With r²SCAN+rVV10, we obtain for V_O defect in the interface region of a-La2O3 on a-HfO2 (0.5 Å into the amorphous HfO2 from interface 1, total charge 0, reaction: the O vacancy + H2 → 2 H on its cations) (remark: one path at one site in one model; may include a change elsewhere in the stack; not checked against measurements) a FS energy referenced to the separated reactants, neutral site and gas-phase H2 of -1.98 eV.

With rev-vdW-DF2//r²SCAN+rVV10, we obtain for the ligand transfer F* + Ga(CH3)3 → CH3* + GaF(CH3)2, which hands CH3 to a top Sn atom (originally bonded to 6 F) on (001) SnF4 surface (in-plane supercell area: 1.65 nm2) (remark: r2SCAN+rVV10 missed its lab check on barriers) a saddle-point energy relative to the separated reactants of 0.08 eV and a reverse activation barrier relative to the adsorbed products of 2.35 eV.

Calculations on a V monomer on bare MgO(100) with r²SCAN+rVV10 (remark: this method missed its lab check on barriers; functionals disagree on its spin) yield a hopping diffusion barrier E_hop along the lowest-barrier direction of 0.397 eV.

Calculations on B substituting for O in B-O5Ta2 (8f position, CN = 2 (Ta), average neighbour distance 1.92 Å) with HSE06 hybrid DFT (remark: this charge state isn't settled) yield a dNN(B–O) at q = -2 of 1.44 angstrom and a boron displacement from the lattice site in the -2 charge state of 1.30 angstrom.

Calculations on Al diffusion along the Σ9 (114)[1-10] symmetric tilt grain boundary in fcc Cu with GGA-PBEsol (remark: the same calculation in r2SCAN missed its lab check) yield a migration energy of the Al–vacancy pair on Cu sites along [1-10] of 0.65 eV, a migration energy of the Al–vacancy pair on Cu sites along [22-1] of 0.72 eV and an Al interstitial(cy) migration barrier along [1-10] of 0.56 eV.

Calculations on 2H-WS2:V (P63/mmc, [V] = 5.7×10²⁰ cm⁻³, 3.12% of W sites) (layered crystal in bulk form, neutral dopant superlattice, r2SCAN+rVV10 cell parameters of the undoped host, SOC excluded) with TASK on r²SCAN+rVV10 geometries (remark: not checked against measurements) yield an avg. energy of the V d level in the CB (vs. VBM) of 1.83 eV, a V d-band minimum in the conduction band (relative to EV) of 1.60 eV, a top of the V-derived d level resonant in the conduction band, referenced to Ev of 1.94 eV, an occupancy of the V d level in the conduction band of 0.0 % and a fraction of the conduction-band V d level localized on V of 32 %.

With r2SCAN meta-GGA, we obtain for an O atom (bonded to 3 In and 1 Zn; 2.69 Å from the defect) at interstitial H (charge -1; as H on metal; nearest metals Zn at 1.6 Å, Zn at 2.4 Å, In at 2.7 Å, In at 3.3 Å and In at 3.4 Å) in amorphous indium-zinc oxide (2:1 In:Zn) (remark: not checked against measurements; a learned potential made the glass; usually not the lowest form at this charge; without the cell's charged background, about 0.2 eV higher per unit of positive charge; with the core hole its sign may differ) an initial-state O 1s core-level binding energy shift relative to the O average in the defect-free film of -0.07 eV and an initial-state ΔBE(O 1s) vs. the same atom without the defect of -0.32 eV.

With HSE06 hybrid DFT, we obtain for a Si vacancy with added 3 H near the interface of SiO2 on the polar faces of 4H-SiC (0.7 Å deep in 4H-SiC, interface 1, Si-face (0001) 4H-SiC/SiO2) (remark: one site in one model; a metastable level; the passivant doesn't stay bonded at the defect; the defect moves or rebonds away from this site; includes a wider rearrangement of the stack; its rebonding leaves an atom further out short of a bond; its depth differs with its charge; this method missed its lab check) a trap energy ET − EV for the +4/+3 transition, with EV of 4H-SiC of 1.15 eV.

Calculations on NiSi-on-NiSi(111) thermal ALD (Ni/Si-terminated surface) with Ni(EtCp)2 and Si3H8 dosed in that order (doses: 10 Pa for 2 s then 100 Pa for 10 s, with 5 s purges) with a mean-field microkinetic model on r²SCAN+rVV10//rev-vdW-DF2 (worse than guessing on published processes) (remark: this model missed its lab check; growth from the precursor alone may be false; the model has no sink for the precursor's carbon, so any that stays limits growth; no growth of NiSi; that may be false, as this functional puts deposition too far uphill) yield a net growth per cycle (GPC) of Ni at 100 °C of 0.012 atoms/nm² and a net growth per cycle (GPC) of Si at 100 °C of 0.023 atoms/nm².

With HSE06 ΔSCF on r²SCAN+rVV10 geometries, we obtain for a surface Zn atom (bonded to 3 O, and to O of the adsorbate; 1.2 Å below the adsorbate-free surface's top heavy atom; one of 2 alike) beside reacted acetic acid (split into C2H3O2 (on Zn) and H (on F)) on fluorinated wurtzite ZnO(0001), with 5.6 bridging F per nm² (surface coverage 0.92 nm⁻²) (remark: its lab check passed, but had no case like this; the slab has an unscreened polarization field; the slab's own field lowers the top's lines by roughly 0.2 eV against the substrate's; other products may be lower) a ΔBE(Zn 2p3/2) vs. the substrate peak of 0.11 eV.

With r2SCAN meta-GGA, we obtain for an In atom (bonded to 5 O; to 6 O without the defect; 2.38 Å from the defect) at an O vacancy holding one H (charge -1; as H on metal; the missing O was bonded to 2 In and 1 Ga; nearest metals Ga at 1.8 Å, In at 2.0 Å, In at 2.4 Å, In at 3.4 Å and In at 3.5 Å) in amorphous indium-gallium oxide (2:1 In:Ga) (remark: not checked against measurements; a learned potential made the glass; it may ionize in a larger cell; metals trap two of the electrons, and in HSE06 such forms are almost never as stable as charge +1; includes a lasting rearrangement of the glass; without the cell's charged background, about 0.2 eV higher per unit of positive charge; with the core hole its sign may differ) an initial-state In 1s core-level binding energy shift relative to the In average in the defect-free film of 0.05 eV and an initial-state ΔBE(In 1s) vs. the same atom without the defect of 0.23 eV.

Calculations on an O atom (neighbours Ga at 1.86 Å (which has 4 O), Zn at 2.03 Å (4 O), Zn at 2.11 Å (4 O), In at 2.27 Å (6 O)) in amorphous In-Ga-Zn oxide (In:Ga:Zn = 1:3:2) (defect-free, quenched sample 8) with r2SCAN meta-GGA (remark: not checked against measurements; a learned potential made the glass) yield an initial-state O 1s core-level binding energy shift relative to the O average in the defect-free film of 0.34 eV.